Computed values

In2B2PSbAs2 in Pm by mBEEF → formation enthalpy 0.19 eV atom⁻¹
Zr2PdH2 in I4/mmm, #139 by SevenNet-0 (machine-learned potential) → formation enthalpy -0.56 eV atom⁻¹
Sr2AlVO6 in Fm-3m, #225 by DFT-LDA → formation enthalpy -3.29 eV atom⁻¹
In3PtSn8 in Pm-3m, #221 by GGA-PBEsol → formation enthalpy -0.04 eV atom⁻¹
TaRe3 in P2/m, #10 by HSE (remark: doubtful: it includes the strain energy of another functional's geometry) → formation enthalpy -0.07 eV atom⁻¹
Ca2CdTeO6 in R3, #146 by r²SCAN-L → formation enthalpy -2.10 eV atom⁻¹
Rb2HfCl4Br2 in I4/m, #87 by r²SCAN+D3(BJ)-ATM → formation enthalpy -2.25 eV atom⁻¹
CaN2Cl2 in C2/m, #12 by vdW-DF3-opt2 → formation enthalpy -1.59 eV atom⁻¹
CsNa2ScP2O8 in P-3m1, #164 by HSE → formation enthalpy -2.61 eV atom⁻¹
Ga2Sb2TeS3Se2 in P1, #1 by GGA-PBEsol → formation enthalpy -0.32 eV atom⁻¹
Sc2HfPt2 in P-3m1, #164 by TM → formation enthalpy -0.83 eV atom⁻¹
Pb3HgSn2Te6 in Amm2 by DFT-LDA (remark: doubtful: it includes the strain energy of another functional's geometry) → formation enthalpy -0.25 eV atom⁻¹
YSbO3 in R3m, #160 by r²SCAN → formation enthalpy -2.60 eV atom⁻¹
Hf3TeS2H3Br3 in Cm, #8 by r²SCAN+rVV10 → formation enthalpy -1.35 eV atom⁻¹
KCaSb in P6_3/mmc, #194 by GGA-PBEsol → formation enthalpy -0.75 eV atom⁻¹
Zr2TiSi6 in C222, #21 by PBEsol+SOC (remark: doubtful: it includes the strain energy of another functional's geometry) → formation enthalpy -0.61 eV atom⁻¹
Pb2O3 in P2_1/c, #14 by r²SCAN+rVV10 → formation enthalpy -1.16 eV atom⁻¹ [expt.: formation enthalpy -491.7 kJ/mol (298 K)]
AuSn2Sb in R-3m, #166 by PET-OMAD-S (machine-learned potential) → formation enthalpy -0.07 eV atom⁻¹
In5AlN6 in P3m1, #156 by PET-MAD-S 1.6 (machine-learned potential) → formation enthalpy -0.31 eV atom⁻¹
SrCO3 in R3m, #160 by HSE → formation enthalpy -2.34 eV atom⁻¹ [expt.: SrCO3 (Pnma): formation enthalpy -1220.1 kJ/mol (298 K)]
Be2Ge2P3Sb in C2, #5 by PET-OMat-S (machine-learned potential) → formation enthalpy -0.16 eV atom⁻¹
Y2Au2Ga in Cmmm, #65 by r²SCAN+rVV10 → formation enthalpy -0.82 eV atom⁻¹
Sc2InAlN4 in P2/m, #10 by PET-OMat-S (machine-learned potential) → formation enthalpy -1.12 eV atom⁻¹
YIr2B2 in Fddd by HSE → formation enthalpy -0.88 eV atom⁻¹